According to PBEsol, Sn6Ge5Si5 (P3m1) has an energy of formation of 0.10 eV per atom.

At the HSE06+D3(BJ) level, AsS2 (C2/m) shows an energy of formation of -0.14 eV per atom.

At the HSE06 level, Ti2SrBaO6 (R3m) (remark: doubtful: it includes the strain energy of another functional's geometry) shows an energy of formation of -3.29 eV per atom.

According to MACE-MPA-0 (machine-learned potential), Ni7Cr (Fm-3m) has an energy of formation of 0.03 eV per atom.

According to PBEsol, InTi5 (Cmmm) has an energy of formation of -0.10 eV per atom.

According to optB88-vdW, Sn2SrBaSe4 (P2/m) has an energy of formation of -1.42 eV per atom.

According to PET-OMat-S (machine-learned potential), Zn3NiTi8 (P4/mmm) has an energy of formation of -0.21 eV per atom.

At the PBEsol level, InNi2Ti2 (P4/mbm) shows an energy of formation of -0.44 eV per atom.

According to LAK, A15 Ti3Sb has an energy of formation of -0.33 eV per atom.

According to LDA, Ga5InP3As3 (Pmm2) has an energy of formation of -0.32 eV per atom.

According to PBEsol, Bi2ZnO4 (C2/m) has an energy of formation of -1.15 eV per atom.

At the r2SCAN level, GaAlAg2Se4 (I-4) shows an energy of formation of -0.64 eV per atom.

According to SOGGA, Al5RhTa (P4/mmm) has an energy of formation of -0.40 eV per atom.

At the HSE06 level, Al8Ti (I4/mmm) shows an energy of formation of -0.10 eV per atom.

According to LAK, LuMg2SbO6 (R3) (remark: doubtful: the cell isn't fully relaxed) has an energy of formation of -2.85 eV per atom.

At the PBEsol level, TaGaBa2O6 (Fm-3m) shows an energy of formation of -2.88 eV per atom.

At the HSE06 level, Mo4NbN4 (I4/m) (remark: doubtful: it includes the strain energy of another functional's geometry) shows an energy of formation of -0.40 eV per atom.

At the MACE-MPA-0 (machine-learned potential) level, D022 Pd3Nb shows an energy of formation of -0.43 eV per atom.

According to r2SCAN, ZnCu2GeSTe3 (Aem2) has an energy of formation of -0.27 eV per atom.

According to r²SCAN-L, Ga2Ru3V3 (R3m) (remark: doubtful: it includes the strain energy of another functional's geometry) has an energy of formation of -0.38 eV per atom.

At the r2SCAN level, RhPtAgAl (F-43m) shows an energy of formation of -0.25 eV per atom.

At the MACE-MPA-0 (machine-learned potential) level, C18H8N4O2 (C2/m) (remark: doubtful: it includes the strain energy of another functional's geometry) shows an energy of formation of -0.15 eV per atom.

According to SCAN, CrRh (Pmma) (remark: doubtful: it includes the strain energy of another functional's geometry) has an energy of formation of 0.04 eV per atom.

At the SCAN+rVV10 level, PtSn2S3Se3 (P3m1) (remark: doubtful: it includes the strain energy of another functional's geometry) shows an energy of formation of -0.45 eV per atom.